An O atom (bonded to 2 Ga and 2 Zn at 1.86 to 2.29 Å) in InGaZnO4 (amorphous, low density, 5.53 g/cm³) (sample 3, generated by quenching, no defect introduced) was studied in r²SCAN (remark: such values missed their lab check; a learned potential made the glass), where its nuclear quadrupole coupling constant C_Q of ¹⁷O equals -2.27 MHz and its EFG asymmetry parameter η equals 0.74.